Simulation summary

V2OCl2 (I4/mmm)
functional: r²SCAN
mass density: 3.39 g/cm3
formation energy with respect to competing phases: 214 meV/atom
atomisation energy per atom: 4.67 eV atom⁻¹

Cu5O8 (I-4m2)
functional: r²SCAN
mass density: 5.45 g/cm3
atomisation energy per atom: 3.67 eV atom⁻¹
electronic DOS g(EF): 0.327 per eV per atom

Rb2MgPdF6 (I4/mmm)
functional: r²SCAN+rVV10
mass density: 4.58 g/cm3
atomisation energy per atom: 4.15 eV atom⁻¹

NeFeF3 (Pm-3m)
functional: r²SCAN+U
mass density: 3.78 g/cm3
formation energy with respect to competing phases: 23 meV/atom